When Na5NpO4 (space group C2/m) is calculated with r2SCAN+U, the mean Bader charge (Na) is 0.76 e, the mean Bader charge (Np) is 2.37 e and the mean Bader charge (O) is -1.46 e.